First-principles data

Task: estimate the HSE06 result for SnPbBiLaO6 in R3, rhombohedral (remark: doubtful: it includes the strain energy of another functional's geometry).
Answer: E_form -1.8 eV/atom

Q: What does r2SCAN+SOC give for W5Ta2 in R-3m, rhombohedral?
A: The E_form is -0.1 eV/atom.

Q: What does r²SCAN give for Sr4Zn2N2AsP in Pm?
A: The E_form is -1.0 eV/atom.

Task: estimate the SCAN+rVV10 result for AgPtLa2Mg4 in Amm2, orthorhombic (remark: doubtful: it includes the strain energy of another functional's geometry).
Answer: E_form -0.6 eV/atom

Task: estimate the HSE06 result for CuPd2Hf in I4/mmm, tetragonal (remark: doubtful: it includes the strain energy of another functional's geometry).
Answer: E_form -0.8 eV/atom

Task: estimate the PBEsol result for Ag2HPS4 in P1, triclinic.
Answer: E_form -0.2 eV/atom

Task: estimate the r²SCAN result for Mg5Pt6In in Immm.
Answer: E_form -0.9 eV/atom

Task: estimate the PBEsol result for zircon-type CrSmO4.
Answer: E_form -2.6 eV/atom

Task: estimate the r²SCAN result for AuCuRu4Sc6 in I4/mmm, tetragonal.
Answer: E_form -0.7 eV/atom

Task: estimate the r2SCAN+D4 result for AlCu5 in P-62m, hexagonal.
Answer: E_form -0.1 eV/atom

Q: What does BLYP give for In2AuLa3Mg3 in P-62m, hexagonal (remark: doubtful: it includes the strain energy of another functional's geometry)?
A: The E_form is -0.5 eV/atom.

Task: estimate the HSE06 result for Na3LaCl6 in R-3.
Answer: E_form -2.2 eV/atom

Q: What does LDA give for Ni4PtFeMn2 in Cmmm, orthorhombic (remark: doubtful: it includes the strain energy of another functional's geometry)?
A: The E_form is 0.1 eV/atom.

Task: estimate the HSE06 result for GaCu2AsSe4 in I-42m, tetragonal (remark: doubtful: it includes the strain energy of another functional's geometry).
Answer: E_form -0.3 eV/atom

Task: estimate the PBEsol result for In3SbTe2 in Immm, orthorhombic.
Answer: E_form -0.2 eV/atom

Q: What does PBEsol give for TiPt2Cu in I4/mmm?
A: The E_form is -0.8 eV/atom.

Task: estimate the HSE06 result for Ga2ZnY3 in P4/mmm, tetragonal (remark: doubtful: it includes the strain energy of another functional's geometry).
Answer: E_form -0.6 eV/atom

Task: estimate the PET-OMat-S (machine-learned potential) result for InPt2SrSb in P2_1/m, monoclinic.
Answer: E_form -0.8 eV/atom

Q: What does PBEsol give for AlNi2P in P2_1/c, monoclinic?
A: The E_form is -0.6 eV/atom.

Task: estimate the PBEsol result for NiSrTeO6 in P312, trigonal.
Answer: E_form -1.5 eV/atom

Q: What does r2SCAN-L give for SrCa2Al in P4mm (remark: doubtful: it includes the strain energy of another functional's geometry)?
A: The E_form is -0.1 eV/atom.

Q: What does r2SCAN+rVV10 give for PtSnTe2S2 in P-1, triclinic?
A: The E_form is -0.4 eV/atom.

Task: estimate the PBEsol result for Ti6Nb3Fe2Co in Cmmm.
Answer: E_form -0.2 eV/atom

Task: estimate the r²SCAN result for Ir2RhAl4 in P2/m.
Answer: E_form -1.0 eV/atom